Simulation summary

Crystal & Space group & System & measured & Theory & Remark & Result \\
\hline
PtAuIn$_4$ & R-3m & neutral $\mathrm{V_{Au}}$, 24 atoms/cell & - & DFT-PBEsol & - & mean outward displacement of first-shell atoms from the defect site -0.115 angstrom; maximum change in position of a host atom 0.158 angstrom \\
HfZr & P-6m2 & - & - & DFT (LDA) & - & DOS within ~0.2 eV of E$_F$ 0.941 states/eV per atom; mean magnitude of the group velocity on the Fermi surface 3.012 10⁵ m/s \\
Nb$_3$SnS$_8$ & Imm2 & neutral $\mathrm{V_{Nb}}$ (site 2 of 2), supercell size: 24 atoms, reference: pure elements & - & DFT-PBE & doubtful: it includes the strain energy of another functional's geometry & formation enthalpy 3.14 eV \\
Ga$_3$AlP$_2$As$_2$ & R3m & neutral $\mathrm{P_{i}}$, supercell size: 32 atoms, reference: pure elements & - & MS2 & doubtful: it includes the strain energy of another functional's geometry & formation enthalpy 3.21 eV \\
Cs$_3$RbPt$_2$Cl$_{12}$ & P-4m2 & - & - & DFT-PBE & - & ΔH$_f$ -1.31 eV per atom \\
wurtzite GaAs(11-20) slab & - & 8.0-Å-thick slab & GaAs (cubic, F-43m): electron affinity 4.07 eV & DFT-r2SCAN & - & electron affinity χ 3.75 eV \\
Cd$_2$Hg$_3$Se$_2$Te$_3$(010) slab & Cm & 6.9-Å-thick slab & - & DFT-r2SCAN & - & surface energy σ 0.23 J/m^2 \\
TiMoTe$_2$Se$_2$ & - & atomically thin sheet & - & DFT-PBE & - & VBM depth below vacuum 5.06 eV \\
C(111) slab & Fd-3m & film thickness: 10.3 Å, termination: H & bulk C (diamond, Fd-3m): smallest direct gap 7.4 eV (298 K) & MS2 & - & theoretical minimum direct band gap 3.248 eV \\
Ga$_3$AlSb$_4$ & Cm & - & - & DFT-PBE & doubtful: the gap is so narrow that the bands may be crossed or inverted & theoretical energy band gap 0.02 eV \\
ZnTlGaO$_4$ & R3m & - & - & DFT-PBEsol & - & cell length a 3.385 angstrom; c 25.97 angstrom \\
WAs2 & C2/m & (100) surface, 4.0 Å film & - & DFT-r2SCAN & - & DOS within ~0.2 eV of E$_F$ 0.565 states/eV per atom \\
Pd2SiGe & Pmc21 & - & - & DFT-r2SCAN & - & DOS within ~0.2 eV of E$_F$ 0.231 states/eV per atom \\
In$_2$AlN$_2$As & Pm & - & - & DFT-r2SCAN & - & DOS within ~0.4 eV of E$_F$ 0.091 states/eV per atom \\
Ta$_2$Mo(001) slab & Fmmm & 13.6-Å-thick slab & - & SCAN & - & theoretical energy band gap 0.00 eV \\
Sn$_3$SSe$_5$ & Cm & atomically thin sheet, 1L nanosheet & - & PBE+D3(BJ) & doubtful & electron affinity χ 5.15 eV \\
CoAg & P-6m2 & (11-20) surface, 9.3 Å film & - & PET-OMat-S (machine-learned potential) & - & surface energy σ 0.81 J/m^2 \\
W$_2$SSe$_3$ & P2/m & atomically thin sheet, 1L nanosheet & - & PBE+D3(BJ) & - & ⟨d$_{NN}$⟩ 2.473 angstrom; vertical distance between the top and bottom atoms 3.425 angstrom; cell length a 3.254 angstrom; b lattice parameter 5.631 angstrom \\
Mg$_2$Zn(001) slab & C2/c & 5.0-Å-thick slab & - & DFT-PBE & - & E$_{vac}$ − E$_F$ 3.77 eV \\
Nb$_4$ZnAg$_2$Al$_6$Si$_3$ & Pmm2 & - & - & PW91 & doubtful: it includes the strain energy of another functional's geometry & alloy formation enthalpy from the Pmm2 parent compounds Nb$_4$Zn$_3$Al$_6$Si$_3$ and Nb$_4$Ag$_3$Al$_6$Si$_3$ -24.17 meV atom⁻¹ \\
W$_3$NbSe$_2$Te$_6$ & Pm & atomically thin sheet, 1L nanosheet & - & DFT (LDA) & doubtful & E$_{vac}$ − E$_F$ 4.56 eV \\
Ti$_2$VC$_3$ & Immm & - & - & GFN1-xTB (tight binding) & - & Hill-averaged shear modulus G$_H$ 128.5 GPa; E$_{VRH}$ 330.9 GPa; highest zone-center phonon frequency of the computed cell 592.9 1/cm; alloy formation enthalpy from the Fm-3m parent compounds TiC and VC -132.0 meV atom⁻¹; Hill-averaged Poisson ratio 0.287; longitudinal wave velocity of the polycrystalline aggregate 8.861 km s⁻¹ \\
CdCl$_2$ & R-3m & atomically thin sheet, 3 ML & - & HSE06@PBE & - & VBM depth below vacuum 8.94 eV \\
CdMnSSe(11-20) slab & R3m & 7.6-Å-thick slab & - & DFT-PBEsol & not the ground state & ⟨d$_{NN}$⟩ 2.469 angstrom; height difference between the highest and lowest nuclei in the film 6.103 angstrom; shortest interatomic distance 2.382 angstrom \\
Mg$_2$CdZnS$_4$(11-20) slab & R-3m & 5.5-Å-thick slab & - & LAK & - & electron affinity χ 4.36 eV \\
HfZr3N4 & Imm2 & (100) surface, 7.9 Å film & - & DFT-r2SCAN & - & E$_{vac}$ − E$_F$ 3.89 eV \\
TaNbP$_2$(010) slab & Pmm2 & 11.6-Å-thick slab & - & DFT-r2SCAN & - & E$_{vac}$ − E$_F$ 4.67 eV \\
W$_2$Si$_3$Ge & Amm2 & - & - & DFT-PBEsol & - & average volume per atom 13.8 Å³/atom \\
ScVSi$_2$(100) slab & Pmn2$_1$ & 7.2-Å-thick slab & - & DFT-HSE06 & - & theoretical energy band gap 0.00 eV \\
SrAlGeH(11-20) slab & P3m1 & 4.2-Å-thick slab & - & DFT-PBEsol & - & surface energy σ 0.96 J/m^2 \\
SiGe & P6$_3$/mmc & neutral $\mathrm{Ge_{Si}}$, 32-atom cell, Ge-rich growth conditions & - & DFT-PBE & doubtful: it includes the strain energy of another functional's geometry & formation enthalpy 0.18 eV \\
SnGeSSe$_3$ & - & atomically thin sheet & - & DFT-PBEsol & - & mixing enthalpy ΔH$_{mix}$ with respect to Sn$_2$SSe$_3$ and Ge$_2$SSe$_3$ in the same 2D structure 14.23 meV atom⁻¹ \\